Simulation summary

rVV10 predicts that BrCl2I [P-1] (P = 2 GPa) has a calculated band gap E_g of 0.9 eV.
HISS+SOC gives In5As4Sb [I-4m2] (+2.4% uniaxial strain along [001]) a calculated band gap E_g of 0.3 eV.
HSE06+D3(BJ) predicts that γ-indium monoselenide (biaxial ε_∥ = -1.2%, (0001) plane) has a calculated band gap E_g of 1.4 eV. When unstrained InSe (γ, R3m) is measured, the band gap is 1.25 eV (single crystal, 298 K, PL peak energy, exfoliated multilayer flake about 20 nm thick, photoluminescence).
HLE16 predicts that CdHgMgTe3 [Cm] has a calculated band gap E_g of 1.4 eV.